First-principles data

HSE run on an O vacancy with added 2 F near the interface of monoclinic HfO2(001) on amorphous SiO2, 0.6 Å into the amorphous SiO2 from interface 1 (remark: one site in one model; a metastable level; this method missed its lab check) finished: (+1/0) charge transition level above the VBM of monoclinic HfO2 = 0.85 eV, (0/-1) charge transition level above the VBM of monoclinic HfO2 = 5.65 eV, (-1/-2) charge transition level above the VBM of monoclinic HfO2 = 4.96 eV
DD-PBE0 on HSE06 geometries run on HfO2 (space group Pca21), Al on Hf's site next to Y on Hf's site, charge -1, spin 1/2, about C1 symmetry, nucleus: O with 2 Hf at 2.05 to 2.09 Å and 1 Y at 2.13 Å, 2.93 Å from the atom with the most spin (remark: this charge is never the stable one; the electron may be partly the host's own) finished: isotropic ¹⁷O hyperfine constant A_iso = -3.36 MHz, ¹⁷O anisotropic hfi parameter (A∥ − a)/2 = -3.36 MHz, net spin within the atom's Voronoi cell = 0.018 electrons
r²SCAN run on ordered Hf0.5Zr0.5O2 (space group Pc), Mg–Sr defect pair (Mg(Hf)–Sr(Hf)), polar orthorhombic phase, Hf and Zr in alternate (001) planes, charge 0, atom: Mg with 7 O at 1.99 to 2.49 Å, part of the defect finished: ground-state q_Bader(Mg) = 1.69 e
harmonic transition-state theory on optB88-vdW//rev-vdW-DF2 run on O2(ads) → 2 O(ads) on Cp-covered Rh(211) (1.7 Cp nm⁻²), in-plane cell area 1.78 nm² (remark: the same calculation in rev-vdW-DF2 missed its lab check on clean surfaces' barriers; the search may have missed a lower arrangement of the layer; any barrier to entering the layer is left out) finished: log10(sr) at 300 °C, with sr the reactive sticking coefficient without blocking by the layer = 0.0